PET-OMAD-S (machine-learned potential) gives a neutral Ti monovacancy (VTi) in Hf₂TiC₃ in P-3m1 (24-site supercell, all Δμ = 0 relative to the elemental phases) an energy of formation of 9.4 eV.